Computed values

PET-MAD-S 1.6 (machine-learned potential) gives a two-dimensional structure of tantalum disulfide (TaS₂) (strained +0.75% along both in-plane axes) a lowest optical phonon at the zone centre (negative if imaginary) of 194.7 cm⁻¹.
PBEsol gives GeSi₅N₈ in I4̄ (under 4 GPa) a lowest optical phonon at the zone centre (negative if imaginary) of 217.6 cm⁻¹, a mean electronic relative permittivity of 4.854, a long-wavelength refractive index (mean over directions) of 2.203 and a birefringence (extraordinary less ordinary index) of 0.000.
PBE+D3(BJ) predicts that InGaTe₂ in R3m has a lowest optical phonon at the zone centre (negative if imaginary) of 38.15 cm⁻¹.
MACE-MPA-0 (machine-learned potential) predicts that HfZr₃W₂N₆ in P3̄m1 has a lowest optical phonon at the zone centre (negative if imaginary) of 47.78 cm⁻¹.
PBE+D3(BJ) gives W₂S₃Se in P3m1 (under 3 GPa) a lowest optical phonon at the zone centre (negative if imaginary) of 37.16 cm⁻¹, a mean electronic relative permittivity of 12.77 and a long-wavelength refractive index (mean over directions) of 3.574.
PBE predicts that ZrSiC₂ in P6₃mc has a lowest optical phonon at the zone centre (negative if imaginary) of 46.81 cm⁻¹.
SevenNet-l3i5 (machine-learned potential) predicts that La₂PbSnO₆ in R3̄ has a lowest optical phonon at the zone centre (negative if imaginary) of 69.41 cm⁻¹.
PBE predicts that C15 SrPd₂ has a lowest optical phonon at the zone centre (negative if imaginary) of 80.05 cm⁻¹.
PET-OMAD-S+D3(BJ) (machine-learned potential) predicts that trigonal Te in P3121 (+1.5% shear strain between [1-100] and [0001]) (remark: doubtful: it relaxed to a cell whose proportions differ from the given one's by over 8%) has a lowest optical phonon at the zone centre (negative if imaginary) of 47.90 cm⁻¹.
SevenNet-0 (machine-learned potential) predicts that CoCu2 in Fm-3m has a lowest optical phonon at the zone centre (negative if imaginary) of 176.9 cm⁻¹.
r2SCAN predicts that AlB2-type niobium diboride has a lowest optical phonon at the zone centre (negative if imaginary) of 427.4 cm⁻¹.
PET-OMat-S+D3(BJ) (machine-learned potential) gives β-gallium selenide in P6₃/mmc (biaxially strained by +0.8% in the (0001) plane) a lowest optical phonon at the zone centre (negative if imaginary) of 18.46 cm⁻¹.